Calculated properties

Formula & Symmetry & Case & Functional & Remark & True (Cauchy) shear stress when sheared by 42% [GPa] & True (Cauchy) shear stress when sheared by 45.5% [GPa] & True (Cauchy) shear stress when sheared by 49% [GPa] & True (Cauchy) shear stress when sheared by 52.5% [GPa] \\
\hline
SrTiO3 (strontium titanium trioxide) & Pm-3m & Pm-3m perovskite, shear plane (110), shear direction [001], all other stresses zero & DFT (r2SCAN) & in r2SCAN the structure is unstable, or nearly so, even before it's strained & 40.2 & 40.1 & 39.4 & 38.2 \\